Computed values

According to r2SCAN+U+rVV10, α-VO(SO4) has a ΔE_f of -1.90 eV per atom. In experiments on VO(SO4) (phase not stated), the formation enthalpy is -312.5 kcal/mol (298 K).
According to DFT-r2SCAN, orthorhombic LaSb3Te7Se2 [C222_1] has a ΔE_f of -0.42 eV per atom.
According to DFT-r2SCAN, triclinic YbYHf2Si8C3N11 [P1] has a ΔE_f of -1.26 eV per atom.
At the DFT-r2SCAN level, monoclinic FePtSb6 [C2/m] shows a ΔE_f of -0.21 eV per atom.
At the r2SCAN+rVV10 level, Sb4TeSe5 [P21] shows a ΔE_f of -0.24 eV per atom.
According to DFT-r2SCAN, orthorhombic MoRu3BeSi2 [Pnma] has a ΔE_f of -0.42 eV per atom.
According to DFT-r2SCAN, orthorhombic V2C [Pnma] has a ΔE_f of -0.57 eV per atom. Experimentally, V2C (phase not stated) has a formation enthalpy of -35.4 kcal/mol (298 K).
At the r2SCAN+rVV10 level, cubic Ti3Ta [Fm-3m] shows a ΔE_f of 0.11 eV per atom.